Computed values

At the r2SCAN level, cubic MnCoRuGe in F-43m shows a Mn 3d PDOS at E_F (states/eV/Mn atom) of 0.34, a Co 3d PDOS at E_F (states/eV/Co atom) of 0.33, a Ru 4d PDOS at E_F (states/eV/Ru atom) of 0.45, a Ge 4s PDOS at E_F (states/eV/Ge atom) of 0.018 and a Ge 4p PDOS at E_F (states/eV/Ge atom) of 0.14.
According to r2SCAN, orthorhombic Sc2MnFe2 in Pmmn has a Sc 3d PDOS at E_F (states/eV/Sc atom) of 0.45, a Mn 3d PDOS at E_F (states/eV/Mn atom) of 0.43 and a Fe 3d PDOS at E_F (states/eV/Fe atom) of 0.80.
According to r²SCAN+rVV10, tetragonal Ba2AgAu3Bi4 in P-4m2 has a Ba 5d PDOS at E_F (states/eV/Ba atom) of 0.29, an Ag 4d PDOS at E_F (states/eV/Ag atom) of 0.076, an Au 5d PDOS at E_F (states/eV/Au atom) of 0.13, a Bi 6s PDOS at E_F (states/eV/Bi atom) of 0.021 and a Bi 6p PDOS at E_F (states/eV/Bi atom) of 0.54.
At the r2SCAN level, orthorhombic Y3Ga4Al4 in Immm shows an Y 4d PDOS at E_F (states/eV/Y atom) of 0.63, a Ga 4s PDOS at E_F (states/eV/Ga atom) of 0.047, a Ga 4p PDOS at E_F (states/eV/Ga atom) of 0.18 and an Al 3p PDOS at E_F (states/eV/Al atom) of 0.23.
According to r²SCAN+rVV10, rhombohedral Y8PtSb3Te4 in R-3m has an Y 4d PDOS at E_F (states/eV/Y atom) of 0.56, a Pt 5d PDOS at E_F (states/eV/Pt atom) of 0.096, a Sb 5s PDOS at E_F (states/eV/Sb atom) of 0.003, a Sb 5p PDOS at E_F (states/eV/Sb atom) of 0.081, a Te 5s PDOS at E_F (states/eV/Te atom) of 0.003 and a Te 5p PDOS at E_F (states/eV/Te atom) of 0.063.
According to r²SCAN+rVV10, tetragonal Sc5SnBi4 in I4/m has a Sc 3d PDOS at E_F (states/eV/Sc atom) of 0.24, a Sn 5s PDOS at E_F (states/eV/Sn atom) of 0.003, a Sn 5p PDOS at E_F (states/eV/Sn atom) of 0.48, a Bi 6s PDOS at E_F (states/eV/Bi atom) of 0.002 and a Bi 6p PDOS at E_F (states/eV/Bi atom) of 0.19.
According to r²SCAN+rVV10, monoclinic MnZrSe4 in P2/m has a Mn 3d PDOS at E_F (states/eV/Mn atom) of 0.080, a Zr 4d PDOS at E_F (states/eV/Zr atom) of 0.050 and a Se 4p PDOS at E_F (states/eV/Se atom) of 0.046.
At the r2SCAN level, orthorhombic MnCu4Ga in Cmmm shows a Mn 3d PDOS at E_F (states/eV/Mn atom) of 0.36, a Cu 3d PDOS at E_F (states/eV/Cu atom) of 0.080, a Ga 4s PDOS at E_F (states/eV/Ga atom) of 0.059 and a Ga 4p PDOS at E_F (states/eV/Ga atom) of 0.37.
At the r2SCAN level, cubic LaScAgGa in F-43m shows a La 5d PDOS at E_F (states/eV/La atom) of 1.06, a La 4f PDOS at E_F (states/eV/La atom) of 0.076, a Sc 3d PDOS at E_F (states/eV/Sc atom) of 1.36, an Ag 4d PDOS at E_F (states/eV/Ag atom) of 0.096, a Ga 4s PDOS at E_F (states/eV/Ga atom) of 0.019 and a Ga 4p PDOS at E_F (states/eV/Ga atom) of 0.17.
According to r²SCAN+U, monoclinic Cu2RhO2(SeO4) in C2/c has a Cu 3d PDOS at E_F (states/eV/Cu atom) of 1.22, a Rh 4d PDOS at E_F (states/eV/Rh atom) of 0.28, a Se 4p PDOS at E_F (states/eV/Se atom) of 0.056 and an O 2p PDOS at E_F (states/eV/O atom) of 0.18.
At the r2SCAN level, tetragonal MnPt14Cu in P4/mmm shows a Mn 3d PDOS at E_F (states/eV/Mn atom) of 0.28, a Pt 5d PDOS at E_F (states/eV/Pt atom) of 1.23 and a Cu 3d PDOS at E_F (states/eV/Cu atom) of 0.33.
At the r2SCAN level, La6Ru2RhAu in R3 shows a La 5d PDOS at E_F (states/eV/La atom) of 0.54, a La 4f PDOS at E_F (states/eV/La atom) of 0.056, a Ru 4d PDOS at E_F (states/eV/Ru atom) of 0.22, a Rh 4d PDOS at E_F (states/eV/Rh atom) of 0.13 and an Au 5d PDOS at E_F (states/eV/Au atom) of 0.034.
At the r2SCAN level, hexagonal Sc4SnC2Bi in P-6m2 shows a Sc 3d PDOS at E_F (states/eV/Sc atom) of 0.68, a Sn 5s PDOS at E_F (states/eV/Sn atom) of 0.026, a Sn 5p PDOS at E_F (states/eV/Sn atom) of 0.31, a C 2p PDOS at E_F (states/eV/C atom) of 0.018, a Bi 6s PDOS at E_F (states/eV/Bi atom) of 0.014 and a Bi 6p PDOS at E_F (states/eV/Bi atom) of 0.27.
According to r²SCAN+rVV10, Sr6Bi2AsS in P21/c has a Sr 4d PDOS at E_F (states/eV/Sr atom) of 0.33, a Bi 6s PDOS at E_F (states/eV/Bi atom) of 0.014, a Bi 6p PDOS at E_F (states/eV/Bi atom) of 0.095, an As 4s PDOS at E_F (states/eV/As atom) of 0.007, an As 4p PDOS at E_F (states/eV/As atom) of 0.037 and a S 3p PDOS at E_F (states/eV/S atom) of 0.017.
According to r2SCAN, Ca2Pt4CuSb3 in P-4m2 has a Ca 3d PDOS at E_F (states/eV/Ca atom) of 0.28, a Pt 5d PDOS at E_F (states/eV/Pt atom) of 0.32, a Cu 3d PDOS at E_F (states/eV/Cu atom) of 0.12, a Sb 5s PDOS at E_F (states/eV/Sb atom) of 0.041 and a Sb 5p PDOS at E_F (states/eV/Sb atom) of 0.41.
According to r2SCAN, monoclinic MgIr in C2/m has an Ir 5d PDOS at E_F (states/eV/Ir atom) of 0.29.